Computed values

Co2 Fe3 Ni7 (Pmm2), +1.2% biaxial strain in the (001) plane | GGA-PBEsol | largest Fe–ligand distance in the first coordination shell 2.494 Å | out-of-plane strain ε$_⊥$ for the (001) orientation -1.378 %
α-HFeO$_2$ | GGA-PBE | largest Fe–ligand distance in the first coordination shell 2.151 Å
Fe3 Mo3 Si6 Zr1 (Cmm2) | GGA-PBE (remark: not the ground state) | largest Fe–ligand distance in the first coordination shell 2.709 Å
CoFe (Cmmm), +0.5% uniaxial strain along [001] | GGA-PBEsol | largest Fe–ligand distance in the first coordination shell 2.423 Å | mean lateral strain ε$_{lat}$ -0.161 %